Simulation summary

According to r2SCAN+rVV10, melt-quenched amorphous Te49Se46As5 (remark: a learned potential made the glass; its conductivities tend to be high) has a minimum thermal conductivity κ_min at 300 K from the Cahill model of 0.24 W m-1 K-1, a Cahill-Pohl minimum thermal conductivity at high temperature of 0.24 W m-1 K-1, a longitudinal sound velocity of 2.13 km s⁻¹ and a v_T of 1.16 km s⁻¹. At the r2SCAN+rVV10 level, melt-quenched amorphous Sn0.69Zn0.31O1.69 (remark: a learned potential made the glass) shows a minimum thermal conductivity κ_min at 300 K from the Cahill model of 0.96 W m-1 K-1, a Cahill-Pohl minimum thermal conductivity at high temperature of 1.1 W m-1 K-1, a longitudinal sound velocity of 5.21 km s⁻¹ and a v_T of 2.66 km s⁻¹. According to r2SCAN+rVV10, amorphous C43Si36H21 at 2.476 g/cm³ (remark: a learned potential made the glass) has a minimum thermal conductivity κ_min at 300 K from the Cahill model of 1.7 W m-1 K-1, a Cahill-Pohl minimum thermal conductivity at high temperature of 2.6 W m-1 K-1, a longitudinal sound velocity of 9.84 km s⁻¹ and a v_T of 6.16 km s⁻¹. At the r2SCAN+rVV10 level, melt-quenched amorphous Se67Ge16Si11P6 (remark: a learned potential made the glass; its conductivities tend to be high) shows a minimum thermal conductivity κ_min at 300 K from the Cahill model of 0.24 W m-1 K-1, a Cahill-Pohl minimum thermal conductivity at high temperature of 0.25 W m-1 K-1, a longitudinal sound velocity of 2.12 km s⁻¹ and a v_T of 1.13 km s⁻¹. According to r2SCAN+rVV10, amorphous As22In18Se60 (remark: a learned potential made the glass; its conductivities tend to be high) has a minimum thermal conductivity κ_min at 300 K from the Cahill model of 0.30 W m-1 K-1, a Cahill-Pohl minimum thermal conductivity at high temperature of 0.30 W m-1 K-1, a longitudinal sound velocity of 2.47 km s⁻¹ and a v_T of 1.33 km s⁻¹. At the r2SCAN+rVV10 level, melt-quenched amorphous Te60As35Se5 (remark: a learned potential made the glass; its conductivities tend to be high) shows a minimum thermal conductivity κ_min at 300 K from the Cahill model of 0.24 W m-1 K-1, a Cahill-Pohl minimum thermal conductivity at high temperature of 0.24 W m-1 K-1, a longitudinal sound velocity of 2.17 km s⁻¹ and a v_T of 1.16 km s⁻¹. At the r2SCAN+rVV10 level, melt-quenched amorphous ZnO-SnO2-Ga2O3 (37 mol% SnO2 and 15.6 mol% Ga2O3, balance ZnO) (remark: a learned potential made the glass) shows a minimum thermal conductivity κ_min at 300 K from the Cahill model of 0.98 W m-1 K-1, a Cahill-Pohl minimum thermal conductivity at high temperature of 1.1 W m-1 K-1, a longitudinal sound velocity of 5.11 km s⁻¹ and a v_T of 2.71 km s⁻¹. At the r2SCAN+rVV10 level, melt-quenched amorphous Ge39Te32Se29 (remark: a learned potential made the glass; its conductivities tend to be high) shows a minimum thermal conductivity κ_min at 300 K from the Cahill model of 0.28 W m-1 K-1, a Cahill-Pohl minimum thermal conductivity at high temperature of 0.29 W m-1 K-1, a longitudinal sound velocity of 2.40 km s⁻¹ and a v_T of 1.33 km s⁻¹.